Computed values

## MgAg2In [Fm-3m], -3% uniaxial strain along [111]
GGA-PBE results
computed energy band gap: 0.0 eV

## PbSn3O4, sheet, +2.4% uniaxial strain along a shortest lattice vector
HSE06@PBE results
computed energy band gap: 3.3 eV

## Y3C2I [P-3m1, No. 164]
GW (G0W0@LDA) results
computed energy band gap: 0.7 eV

## MoReS4 [P-3m1, No. 164], at a pressure of 0.5 GPa
rVV10 results
computed energy band gap: 0.0 eV

## Ga5P2AsSb2 [Cm, No. 8], ε_[001] = -4.5%, uniaxial
LDA results
remark: doubtful: the gap is so narrow that the bands may be crossed or inverted
computed energy band gap: 0.1 eV

## Hf4Mo2CN5 [P-3m1, No. 164]
GGA-PBEsol results
computed energy band gap: 0.0 eV

## GaY2BN4 [Pm, No. 6]
HSE06@PBE results
computed energy band gap: 2.9 eV

## cubic strontium difluoride [Fm-3m, No. 225], ε_biax = -1% in the (110) plane
GW (G0W0@PBE) results
computed energy band gap: 10.2 eV

## CuSnO2, two-dimensional structure, uniaxial ΔL/L_0 = +0.8% along the in-plane direction orthogonal to a shortest lattice vector
optB86b-vdW results
computed energy band gap: 0.0 eV

## ordered Sn0.5Ge0.5O2 [Pmn21, No. 31]
GW (G0W0@PBEsol) results
computed energy band gap: 2.1 eV

## Ru2Co2Zn2SiGe [P-4m2, No. 115]
GGA-PBEsol results
computed energy band gap: 0.0 eV

## Mo3VS4Se4 [P3m1, No. 156], +1% (0001) biaxial strain, out-of-plane dimension fixed
PBE+D3(BJ) results
computed energy band gap: 0.0 eV